Calculated properties

## single layer of SnS-type GeSe, ε_xx = ε_yy = +2%, geometry optimized from a polar structure
DFT-PBEsol results
remark: not checked against measurements
2D stress along the armchair axis (positive if tensile): 0.94 N/m
2D stress along the zigzag axis (positive if tensile): 1.44 N/m

## an SnS-type monolayer of GeS, at +2% biaxial strain, relaxed from a polar start
DFT-PBEsol results
remark: not checked against measurements
2D stress along the armchair axis (positive if tensile): 0.90 N/m
2D stress along the zigzag axis (positive if tensile): 1.46 N/m

## single layer of SnS-type SnSe, with +2% strain applied along zigzag at constant armchair lattice parameter, initialized polar and then relaxed
DFT (LDA) results
remark: not checked against measurements; the polar form is unstable; another form is lower than the polar one
2D stress along the armchair axis (positive if tensile): 0.56 N/m
2D stress along the zigzag axis (positive if tensile): 1.05 N/m

## an SnS-type monolayer of SnTe, at -2% strain along the zigzag axis with the other axis held, relaxed from a polar start
DFT-r2SCAN results
remark: not checked against measurements
2D stress along the armchair axis (positive if tensile): -0.35 N/m
2D stress along the zigzag axis (positive if tensile): -0.86 N/m